Computed values

Task: estimate the r²SCAN result for gamma-Mg17Al12.
Answer: average Bader charge of Mg 1.37 e and average Bader charge of Al -1.94 e

Q: What does r2SCAN+rVV10 give for C13H16O2 [P-1, triclinic]?
A: The m_n* at 23° to the bc-plane normal is 9.6 m₀, the electron effective mass along an axis tilted 19 degrees from [110] is 20 m₀ and the electron effective mass along an axis tilted 6 degrees from [01−1] is 27 m₀.

Task: estimate the r²SCAN result for KAg2(SeO3)2 [P-1, triclinic].
Answer: E_f -0.83 eV per atom

Q: What does r²SCAN give for K3BeF5 [I4/mcm]?
A: The bulk modulus B is 36 GPa.